{"compound": "C14H14Cl2N2O4Zn", "space_group": "C2/c", "method": "r²SCAN+rVV10", "mean atoms-in-molecules (AIM) basin volume for N [Å^3]": 12.7, "mean atoms-in-molecules (AIM) basin volume for H [Å^3]": 4.9, "mean atoms-in-molecules (AIM) basin volume for Zn [Å^3]": 11.9, "mean atoms-in-molecules (AIM) basin volume for C [Å^3]": 10.0, "mean atoms-in-molecules (AIM) basin volume for O [Å^3]": 18.1, "mean atoms-in-molecules (AIM) basin volume for Cl [Å^3]": 31.2}
{"compound": "CaF8In2", "space_group": "C2/m", "method": "DFT-r2SCAN", "mean atoms-in-molecules (AIM) basin volume for Ca [Å^3]": 12.4, "mean atoms-in-molecules (AIM) basin volume for In [Å^3]": 10.9, "mean atoms-in-molecules (AIM) basin volume for F [Å^3]": 15.6}
{"compound": "La8RhGe5", "space_group": "I-4", "method": "DFT-r2SCAN", "mean atoms-in-molecules (AIM) basin volume for La [Å^3]": 24.8, "mean atoms-in-molecules (AIM) basin volume for Rh [Å^3]": 32.5, "mean atoms-in-molecules (AIM) basin volume for Ge [Å^3]": 35.3}
{"compound": "FeO6PuRa2", "space_group": "Fm-3m", "method": "r²SCAN+U", "mean atoms-in-molecules (AIM) basin volume for Ra [Å^3]": 24.6, "mean atoms-in-molecules (AIM) basin volume for Fe [Å^3]": 7.8, "mean atoms-in-molecules (AIM) basin volume for Pu [Å^3]": 14.3, "mean atoms-in-molecules (AIM) basin volume for O [Å^3]": 13.2}
{"compound": "YAg2", "space_group": "I4/mmm", "method": "DFT-r2SCAN", "mean atoms-in-molecules (AIM) basin volume for Y [Å^3]": 15.7, "mean atoms-in-molecules (AIM) basin volume for Ag [Å^3]": 24.0}
{"compound": "AgBaSb", "space_group": "P-6m2", "method": "r²SCAN+rVV10", "mean atoms-in-molecules (AIM) basin volume for Ba [Å^3]": 28.8, "mean atoms-in-molecules (AIM) basin volume for Ag [Å^3]": 27.4, "mean atoms-in-molecules (AIM) basin volume for Sb [Å^3]": 38.2}
{"compound": "VOF2 (vanadium oxydifluoride)", "space_group": "P1", "method": "r²SCAN+U", "mean atoms-in-molecules (AIM) basin volume for V [Å^3]": 7.0, "mean atoms-in-molecules (AIM) basin volume for O [Å^3]": 14.9, "mean atoms-in-molecules (AIM) basin volume for F [Å^3]": 13.7}
{"compound": "CsAlF4 (cesium tetrafluoroaluminate)", "space_group": "I4/mcm", "method": "DFT-r2SCAN", "mean atoms-in-molecules (AIM) basin volume for Cs [Å^3]": 32.8, "mean atoms-in-molecules (AIM) basin volume for Al [Å^3]": 3.1, "mean atoms-in-molecules (AIM) basin volume for F [Å^3]": 14.4}